Simulation summary

reconstructed clean β-Ga2O3(010) surface after replacement of 10.2 O atoms per nm² with 2 F each, 1.37 nm² cell; r²SCAN+rVV10 (remark: a rebuilt layer, which a real surface needn't reach); mean Bader charge (added F bonded to 2 Ga): -0.74 e; mean F-Ga bond length (added F bonded to 2 Ga): 1.915 Å
InGaZnO4 quenched into the amorphous state at 270 K ps⁻¹, In atom (bonded to 5 O; 3.64 Å from the defect) at an O vacancy holding one H (charge +1; as H on metal; the missing O was bonded to 1 In, 1 Ga and 2 Zn; nearest metals Ga at 1.9 Å, In at 2.2 Å, Zn at 2.3 Å, Zn at 2.5 Å and Zn at 3.6 Å); LAK on r²SCAN geometries (remark: such values missed their lab check, which had only other elements; a learned potential made the glass; includes a lasting rearrangement of the glass; the sign means little, as η is near 1); quadrupole coupling C_Q of ¹¹⁵In: -174 MHz
anatase TiO2 with 1 Dy for Ti and 1 Ta for Ti in 8 formula units, lowest arrangement found, stress-free, space group P1; r²SCAN+rVV10 (remark: not checked against measurements; 4f levels left out); share of O in the valence band edge: 0.97; share of Ti in the conduction band edge: 0.92; share of Ta in the conduction band edge: 0.05
bare (0001) face of ruthenium, reaction BuPO3H2 → C4H10O3P* + H* (by C-H scission; BuPO3H2 = butylphosphonic acid), 1.01 nm² cell; optB88-vdW//r²SCAN+rVV10 (remark: r2SCAN+rVV10 missed its lab check on barriers; crowded by its periodic images); activation barrier (from the adsorbed state): 0.84 eV; transition-state energy (relative to the separated reactants): -0.73 eV